With HSE06 ΔSCF on r2SCAN+rVV10 geometries, we obtain for a surface O atom (bonded to H and 2 Al, and to Al of the adsorbate; 0.1 Å above the adsorbate-free surface's top heavy atom) beside the adsorbed product of the step O-AlMe(OiPr)* + H2O → O-Al(OH)(OiPr)* + CH4 (earlier: AlMe2(OiPr) monomer binds at O-H and loses Me as CH4) on hydroxylated α-Al2O3(0001), with 15.3 bridging OH per nm² (coverage 0.73 per nm²) (remark: its lab check passed, but had no case like this; the product may have lower forms) an O 1s binding energy (referenced to the vacuum level of the adsorbate-free surface, calibrated to one measured line) of 536.75 eV and a ΔEB(O 1s) relative to the substrate line of 2.60 eV. Calculations on the vacancy-P pair (V(Si)–P(Si)) in hafnium silicate (HfSiO4) [#141] (charge 0, spin 1/2, about C1 symmetry, nucleus: O with 1 O at 1.31 Å, part of the defect and with the most spin) with PBEsol on HSE06 geometries yield an isotropic ¹⁷O HFCC of -31.2 MHz, an A_dip(¹⁷O) (A∥ = A_iso + 2A_dip) of -103 MHz, a CQ(¹⁷O) of 17.6 MHz and a N↑ − N↓ in the atom's Voronoi cell of 0.604 electrons. With HSE06, we obtain for Se-site P in ordered Mg0.5Zn0.5Se [#115] (an ordered alloy) (remark: a further charge may be stable; not checked against measurements) a lowest stable defect charge state of -1 e. With r2SCAN, we obtain for Mg substituting for Al at the (211) twin boundary in θ-CuAl2 (substituting on the most open Al site, one solute atom per 0.74 nm²) (remark: not checked against measurements) an energy of the segregated solute minus that of the solute on a substitutional site in bulk CuAl2 of -0.12 eV. With rev-vdW-DF2, we obtain for the band of the O-H stretch of weakly hydrogen-bonded OH bonded to Si (one mode per cell) at the reacting site before the step O-SiMe3* + ZnEt2 → O-ZnEt* + SiMe3Et (earlier: SiMe3(NMe2) binds at O-H and loses NMe2 as HNMe2) on OH-terminated α-cristobalite SiO2(101) with 4.9 single Si-OH groups per nm² (1.6 nm² cell) an average length of the stretching bonds of 0.976 Å. With DD-RSH-CAM, we obtain for Hf-site Ba in m-hafnia (remark: a charge may not be stable) a (-/0) level relative to the valence band maximum of 2.21 eV. Calculations on antisite In on the P sublattice in indium phosphide (InP) (charge +1, spin 3/2, about Td symmetry, nucleus: In with 4 In at 2.84 to 2.85 Å, part of the defect and with the most spin) with DD-PBE0 on HSE06 geometries (remark: the isotropic part lacks core polarization) yield an A_iso(¹¹⁵In) of -193 MHz and an axial component of the ¹¹⁵In hyperfine tensor, (A∥ − a_iso)/2 of 0.00 MHz. Calculations on the gas-phase protolysis Sc(acac)3 + CH3OH → Sc(CH3O)(acac)2 + Hacac (Hacac: acetylacetone (enol), acac: acetylacetonate) with collision-limit rate theory on PW6B95-D3(BJ)//ωB97X-D3(BJ) (remark: the same calculation in ωB97M-V missed its lab check on rates; no saddle was found, and the real rate may be far lower) yield an upper limit to log₁₀ k at 100 °C (high-pressure limit, k in cm³ molecule⁻¹ s⁻¹) of -17.7, an upper limit to log₁₀ k at 200 °C (high-pressure limit, k in cm³ molecule⁻¹ s⁻¹) of -15.6, an upper limit to log₁₀ k at 300 °C (high-pressure limit, k in cm³ molecule⁻¹ s⁻¹) of -14.3 and an upper limit to log₁₀ k at 400 °C (high-pressure limit, k in cm³ molecule⁻¹ s⁻¹) of -13.3. With optB86b-vdW on r2SCAN geometries, we obtain for vacancy-assisted Mg migration in molybdenum phosphide (MoP) [#187] (on Mo's site, paired with a vacancy of Mo) (remark: not checked against measurements; a structure wasn't relaxed in its final electronic state) a solute–vacancy binding energy (positive = attractive) of 0.19 eV. With r2SCAN, we obtain for interstitial Pd in cubic La2O3 [Ia-3] (remark: the spin is unsure; a lower state may be missing) a m_loc(Pd), q = -3, PAW-sphere projection of 0.03 μB. With r2SCAN+rVV10//rev-vdW-DF2, we obtain for the reaction SiH3CH3* → SiH2CH3* + H* on Si-terminated C54-TiSi2(111) precovered with 5.9 I per nm² (1.36 nm² cell) (remark: the same calculation in rev-vdW-DF2 missed its lab check on clean surfaces' barriers; the layer has a lower arrangement that the search missed; the layer rearranges into a higher form than its reference, and a lower one may exist) an intrinsic activation energy of the surface step, from the adsorbed reactant of 0.73 eV and a transition-state energy referenced to the vapor-phase reactant of 0.44 eV. With HSE06 on r2SCAN geometries, we obtain for an O atom (bonded to 1 In and 3 Ga; to 1 In and 2 Ga without the defect; 2.46 Å from the defect) at interstitial H (charge -1; as H on metal; nearest metals Ga at 1.9 Å, In at 1.9 Å, Ga at 3.0 Å, Ga at 3.2 Å and Ga at 3.5 Å) in a-In-Ga-O (cation ratio In:Ga = 1:5) (remark: such values missed their lab check; a learned potential made the glass; usually not the lowest form at this charge) a ¹⁷O NMR quadrupolar coupling parameter C_Q of 4.66 MHz. Calculations on Sn-site Fe in tetragonal rutile tin dioxide (charge -1, 5 unpaired electrons) with HSE06 (partly with r2SCAN force constants) + T-matrix (remark: not checked against measurements; the defect's scattering is probably a little low; a charged defect's resonance can depend on the cell's size; leaves out scattering by the defect's spin or reorientation) yield a ν_res, lowest resonant scattering frequency of phonons, sharp or broad, from phase shifts of 4.2 THz. With PBE0-D4//rev-vdW-DF2, we obtain for the sublimation 1/2 Ir2(cod)2Cl2(s) → IrC8ClH12(g) (molecular crystal, space group Pbca, 8 formula units per primitive cell) (remark: the same calculation in rev-vdW-DF2 missed its lab check on differences between like compounds) a static sublimation energy without vibrational contributions of 196.5 kJ mol⁻¹ and a molar enthalpy of sublimation at T = 298 K, taken as the electronic sublimation energy minus 2RT of 191.5 kJ mol⁻¹. With binary-encounter-Bethe (BEB) theory on Hartree-Fock orbitals with an ωB97M-V threshold, we obtain for gaseous ZrCl2(OMe)2 (name: dichlorodimethoxozirconium) (remark: not checked against measurements) an electron-impact ionisation rate coefficient for Maxwellian electrons at kT = 2 eV of 2.3e-16 m³/s. Calculations on the displacement of one H2O from [Ba(H2O)9]²⁺(aq) by C2H3O2⁻(aq) to form [Ba(C2H3O2)(H2O)8]⁺(aq) (ligand, in any protonation state: acetate) with PBE0-D3(BJ)/SMD//B3LYP-D4 with no outer waters (remark: the same calculation in ωB97M-V/SMD missed its lab check; the method's mean absolute error on like measurements is 10.0 log units) yield a common logarithm of the equilibrium binding constant at 25 °C of 3.2.